Computed values

Q: What does HSE06 hybrid DFT give for the (1 1 0) surface plane of Ta8Ni [I4/mmm, tetragonal] (film thickness 13.5 Å)?
A: The density of states N(E) averaged over approximately EF ± 0.2 eV is 0.852 states/eV per atom.

Task: estimate the DFT (PBEsol) result for YAu2In [P63/mmc, hexagonal].
Answer: density of states N(E) averaged over approximately EF ± 0.2 eV 0.481 states/eV per atom, Hill shear modulus 38.93 GPa, polycrystalline Young's modulus (Hill) 104.3 GPa, elastic constant C11 164.5 GPa, elastic constant C12 95.23 GPa and elastic constant C13 69.61 GPa

Task: estimate the HSE06 hybrid DFT result for the (100) surface of Y3Cu2 [Cmmm] (8.9 Å film).
Answer: density of states N(E) averaged over approximately EF ± 0.2 eV 0.711 states/eV per atom

Task: estimate the r2SCAN meta-GGA result for the (110) surface of MnAl [Pm-3m] (10.3 Å film).
Answer: density of states N(E) averaged over approximately EF ± 0.2 eV 0.510 states/eV per atom, DOS spin polarization near EF -29.43 % and largest local magnetic moment (spin contribution) 3.887 μB

Q: What does DFT (PBEsol) give for a film with its surfaces parallel to the (001) planes of SrCo4Ge6 (film thickness ~8 Å, plane indexed on the ordered lattice, Pb replacing the outermost Ge atoms)?
A: The density of states N(E) averaged over approximately EF ± 0.2 eV is 0.534 states/eV per atom.

Q: What does HSE06 hybrid DFT give for MnRh5Cu2 [I4/mmm, tetragonal]?
A: The density of states N(E) averaged over approximately EF ± 0.2 eV is 0.684 states/eV per atom, the DOS spin polarization near EF is 30.49 % and the largest local magnetic moment (spin contribution) is 4.085 μB.

Q: What does HSE06 hybrid DFT give for the (1 0 0) surface plane of LaIrGe2Si [I4mm, tetragonal] (film thickness 4.4 Å)?
A: The density of states N(E) averaged over approximately EF ± 0.2 eV is 0.547 states/eV per atom.

Q: What does DFT (PBEsol) give for the (0 0 1) surface plane of LaAuZn2 [Cmcm, orthorhombic] (film thickness 13.5 Å)?
A: The density of states N(E) averaged over approximately EF ± 0.2 eV is 0.691 states/eV per atom.

Q: What does DFT (PBEsol) give for a film with its surfaces parallel to the (100) planes of Ca2MgPt2 (≈9 Å thick, Ca → Ba substitution at the outermost Ca sites) (remark: doubtful)?
A: The density of states N(E) averaged over approximately EF ± 0.2 eV is 0.474 states/eV per atom.

Task: estimate the HSE06 hybrid DFT result for the (110) surface of AuAgCuIn3 [C2/m] (14.1 Å film).
Answer: density of states N(E) averaged over approximately EF ± 0.2 eV 0.295 states/eV per atom

Task: estimate the DFT-LDA result for the (1 0 0) surface plane of Sr2NbO4 [I4/mmm, tetragonal] (film thickness 10.0 Å).
Answer: density of states N(E) averaged over approximately EF ± 0.2 eV 0.439 states/eV per atom

Q: What does DFT (PBEsol) give for the (110) surface of CdSn4Se5 [I4/mmm] (11.8 Å film)?
A: The density of states N(E) averaged over approximately EF ± 0.2 eV is 0.024 states/eV per atom.

Q: What does r2SCAN meta-GGA give for the (110) surface of MnFe3PtPd [Pmm2] (8.5 Å film)?
A: The density of states N(E) averaged over approximately EF ± 0.2 eV is 0.564 states/eV per atom, the DOS spin polarization near EF is -48.75 % and the largest local magnetic moment (spin contribution) is 4.104 μB.

Task: estimate the PBEsol+SOC result for MnFe2CoPt2 [P4mm, tetragonal] (remark: doubtful).
Answer: density of states N(E) averaged over approximately EF ± 0.2 eV 1.164 states/eV per atom, largest local magnetic moment (spin contribution) 2.730 μB and largest absolute orbital contribution to an atom's magnetic moment 0.059 μB

Task: estimate the DFT (PBEsol) result for the (10-10) surface plane of Mn3Rh2Pt [P-3m1, trigonal] (film thickness 7.4 Å).
Answer: density of states N(E) averaged over approximately EF ± 0.2 eV 1.016 states/eV per atom, DOS spin polarization near EF 39.08 % and largest local magnetic moment (spin contribution) 4.005 μB

Q: What does HSE06 hybrid DFT give for the (1 1 0) surface plane of MgNiN [P4/mmm, tetragonal] (film thickness 6.6 Å)?
A: The density of states N(E) averaged over approximately EF ± 0.2 eV is 0.152 states/eV per atom, the DOS spin polarization near EF is -91.12 % and the largest local magnetic moment (spin contribution) is 0.857 μB.

Q: What does HSE06 hybrid DFT give for the (10-10) surface of Fe2Si [P-62m] (11.1 Å film)?
A: The density of states N(E) averaged over approximately EF ± 0.2 eV is 0.278 states/eV per atom, the DOS spin polarization near EF is -6.40 % and the largest local magnetic moment (spin contribution) is 3.000 μB.

Task: estimate the r2SCAN meta-GGA result for the (11-20) surface of Ru4RhNi [P3m1] (8.0 Å film).
Answer: density of states N(E) averaged over approximately EF ± 0.2 eV 1.446 states/eV per atom

Task: estimate the r2SCAN meta-GGA result for the (100) surface of FePt2Ni8 [C2/m] (6.2 Å film).
Answer: density of states N(E) averaged over approximately EF ± 0.2 eV 0.764 states/eV per atom, DOS spin polarization near EF -57.28 % and largest local magnetic moment (spin contribution) 3.183 μB

Q: What does SG4 give for the (10-10) surface of CoNiAs [P-62m] (10.4 Å film)?
A: The density of states N(E) averaged over approximately EF ± 0.2 eV is 0.959 states/eV per atom.

Q: What does HSE06 hybrid DFT give for the (001) surface of Mo3Al2C [P4132] (6.8 Å film)?
A: The density of states N(E) averaged over approximately EF ± 0.2 eV is 0.455 states/eV per atom.

Q: What does HSE06 hybrid DFT give for the (001) surface of Ba4In2O [I41/amd] (22.8 Å film)?
A: The density of states N(E) averaged over approximately EF ± 0.2 eV is 0.654 states/eV per atom.

Task: estimate the WC result for Ca2NiCu [R3m, rhombohedral].
Answer: density of states N(E) averaged over approximately EF ± 0.2 eV 0.646 states/eV per atom

Task: estimate the r2SCAN-L result for the (100) surface of WCoNi2 [I4/mmm] (5.2 Å film).
Answer: density of states N(E) averaged over approximately EF ± 0.2 eV 0.851 states/eV per atom, DOS spin polarization near EF -10.71 % and largest local magnetic moment (spin contribution) 1.621 μB

Q: What does DFT (PBEsol) give for the (0 0 1) surface plane of Pt4NiCu4 [I4/mmm, tetragonal] (film thickness 7.3 Å)?
A: The density of states N(E) averaged over approximately EF ± 0.2 eV is 1.070 states/eV per atom.

Q: What does DFT-LDA give for Ir3Pt [P4/mmm, tetragonal]?
A: The density of states N(E) averaged over approximately EF ± 0.2 eV is 1.044 states/eV per atom and the mean magnitude of the group velocity on the Fermi surface is 5.003 10⁵ m/s.

Task: estimate the HSE06 hybrid DFT result for a (110) film of LuCd (about 13 Å thick, with In for the outermost Cd).
Answer: density of states N(E) averaged over approximately EF ± 0.2 eV 0.628 states/eV per atom

Task: estimate the v2-sregTM result for the (1 0 0) surface plane of SrRh2Al2 [P4/nmm, tetragonal] (film thickness 8.6 Å).
Answer: density of states N(E) averaged over approximately EF ± 0.2 eV 0.515 states/eV per atom

Task: estimate the r2SCAN+SOC result for a sheet of Zr3TiTe8 [R-3m] (2 layers) (remark: doubtful).
Answer: density of states N(E) averaged over approximately EF ± 0.2 eV 0.247 states/eV per atom

Task: estimate the r2SCAN meta-GGA result for the (1 0 0) surface plane of LaInO [P4/nmm, tetragonal] (film thickness 10.1 Å).
Answer: density of states N(E) averaged over approximately EF ± 0.2 eV 0.207 states/eV per atom

Q: What does DFT (PBEsol) give for the (11-20) surface plane of FeCo3Ni2 [P3m1, trigonal] (film thickness 6.1 Å)?
A: The density of states N(E) averaged over approximately EF ± 0.2 eV is 1.287 states/eV per atom, the DOS spin polarization near EF is -67.75 % and the largest local magnetic moment (spin contribution) is 2.935 μB.

Q: What does DFT (PBEsol) give for a (100) film of Fe2RhAu (about 8 Å thick ({110} on the underlying tetragonal axes), with Ni for the outermost Au)?
A: The density of states N(E) averaged over approximately EF ± 0.2 eV is 1.158 states/eV per atom, the DOS spin polarization near EF is -52.32 % and the largest local magnetic moment (spin contribution) is 3.038 μB.